Calculated properties

At the r2SCAN meta-GGA level, Hf₂TaVN₂ [#99] shows a shear modulus of 142 GPa and a Young's modulus of 358 GPa.
According to r2SCAN meta-GGA, Y₃SbO₇ [#63] has a shear modulus of 96 GPa and a Young's modulus of 242 GPa.
According to r2SCAN meta-GGA, erbium monosilicate [#14] has a shear modulus of 60 GPa and a Young's modulus of 160 GPa.
At the r2SCAN meta-GGA level, Li₂Si [#166] shows a shear modulus of 27 GPa and a Young's modulus of 64 GPa. In experiments on Li2Si (phase not stated), the Young's modulus is 68 GPa (approximate, read from a plot, nanoindentation).
At the r2SCAN meta-GGA level, Zr₂Mo₂C₃ [#12] shows a shear modulus of 115 GPa and a Young's modulus of 294 GPa.
According to r2SCAN meta-GGA, Sm5Zn [Cmcm] has a shear modulus of 19 GPa and a Young's modulus of 48 GPa.
At the r2SCAN meta-GGA level, AlNb₃N₄ [#221] shows a shear modulus of 69 GPa and a Young's modulus of 191 GPa.
At the r2SCAN meta-GGA level, MnSnF₆ [#148] shows a shear modulus of 20 GPa and a Young's modulus of 43 GPa.
At the r2SCAN meta-GGA level, Ca2MgZn [Cmcm] shows a shear modulus of 13 GPa and a Young's modulus of 35 GPa.
At the r2SCAN+rVV10 level, potassium tritelluride [#36] shows a shear modulus of 11 GPa and a Young's modulus of 27 GPa.
According to r2SCAN meta-GGA, PtSbTe [P213] has a shear modulus of 44 GPa and a Young's modulus of 114 GPa.
According to r2SCAN meta-GGA, Zr₃TaC₄ [#166] has a shear modulus of 194 GPa and a Young's modulus of 464 GPa.
At the r2SCAN+U level, CuFe₂V₃O₁₂ [#2] shows a shear modulus of 40 GPa and a Young's modulus of 106 GPa.
At the r2SCAN meta-GGA level, YMnIr [#74] shows a shear modulus of 57 GPa and a Young's modulus of 148 GPa.
At the r2SCAN+rVV10 level, tellurium trioxide [#167] shows a shear modulus of 117 GPa and a Young's modulus of 265 GPa.
At the r2SCAN meta-GGA level, BaPt₃Si [#99] shows a shear modulus of 48 GPa and a Young's modulus of 128 GPa.